Simulation summary

crystal; symmetry; functional; result
BaMnIrO6; P312; r2SCAN+U; "mean Bader charge (Ba) 1.71 e; mean Bader charge (Mn) 2.01 e; mean Bader charge (Ir) 2.26 e; mean Bader charge (O) -1.00 e"
Ba₈SrPt₄; C2/m, monoclinic; r2SCAN; "mean Bader charge (Ba) 1.00 e; mean Bader charge (Sr) -0.79 e; mean Bader charge (Pt) -1.79 e"